Simulation summary

Within DFT-HSE06, K2CoF2Br2 (space group C2/m, No. 12) (-1% (001) biaxial strain) (remark: doubtful: two programs disagree under PBEsol) is found to have a calculated bandgap of 4.7 eV. MgZnO2 (space group I41/amd) (-2.4% uniaxial strain along [001]) was studied in rigid-ion Morse (force field), where its cell volume per atom equals 9 Å³/atom. Within SevenNet-l3i5 (machine-learned potential), MgLa2Y (space group P4mm, No. 99) is found to have a ΔE_f of 0.0 eV/atom. boron nitride (space group Fmm2, No. 42) was studied in DD-PBE0, where its calculated bandgap equals 5.5 eV. When BN (hexagonal, P63/mmc) is measured, the band gap is 6.0 eV (direct). Within DFT-PBEsol, GaAl5N4P2 (space group P3m1) (at 3 GPa) (remark: without LO-TO splitting) is found to have a highest-frequency Γ mode without LO–TO splitting of 723 cm⁻¹. Within DFT (LDA), KLaS2 (space group P63/mmc) (remark: without LO-TO splitting) is found to have a highest-frequency Γ mode without LO–TO splitting of 273 cm⁻¹. TiNi2Cu (space group I-4m2, No. 119) was studied in DFT-r2SCAN, where its ΔE_f equals -0.3 eV/atom. Within HSE06+D3(BJ), C2Cl4S2 (space group P21/c) is found to have a calculated E_g (direct) of 4.304 eV. Within HSE06+BSE, SrZrSi2O7 (space group C2) is found to have an electron–hole binding energy of the lowest direct excitonic state of 1.441 eV, a photon energy of the first optically allowed exciton resonance of 5.289 eV and a n_BSE(589 nm) of 1.895. Within DFT-PBEsol, CsLaTe2 (space group R3m, No. 160) is found to have an elastic tensor component C44 of 14.44 GPa, a Poisson's ratio from the Hill-averaged bulk and shear moduli of 0.283, a longitudinal acoustic velocity (polycrystalline average) of 2.896 km s⁻¹, a v_t (polycrystal) of 1.592 km s⁻¹ and an elastic Debye temperature θ_D of 152.3 K. Within r2SCAN+D4, ordered Ba0.8Sr0.2O (space group I4/m, No. 87) is found to have a cell volume per atom of 20 Å³/atom. Within PET-MAD-S 1.6+D3(BJ) (machine-learned potential), magnesium nitride (space group R-3c, No. 167) (+0.5% uniaxial strain parallel to [0001]) is found to have an average lattice thermal conductivity at 300 K of 16.37 W m-1 K-1, a phonon thermal conductivity perpendicular to the c-axis at 300 K of 15.62 W m-1 K-1, a c-axis phonon thermal conductivity κ_ph at T = 300 K of 17.86 W m-1 K-1 and a κ_l,avg (300 K, no isotope scattering) of 17.06 W m-1 K-1. Within DFT-r2SCAN, Ga4AlBN6 (space group R3, No. 146) (+1% uniaxial strain parallel to [0001]) is found to have a cell length a of 5.304 angstrom, a lattice constant c of 15.11 angstrom, a crystal density of 5.421 g cm⁻³, a mean nearest-neighbour (NN) spacing of 1.784 angstrom, a minimum first-shell distance around B of 1.644 angstrom and a first-shell B bond distance (max.) of 1.682 angstrom. antiperovskite Ca3SnO (+2.25% (110) biaxial strain) was studied in DFT-r2SCAN, where its lowest ω_opt(Γ) (< 0 if imaginary) equals 85.76 cm⁻¹. Within DFT-HSE06, Sr2OI2 (space group Ibam, No. 72) is found to have a calculated bandgap of 4.3 eV. Within B1WC, Sr4YSc7O16 (space group Pm, No. 6) (P = 2 GPa) is found to have a calculated E_g (direct) of 4.945 eV.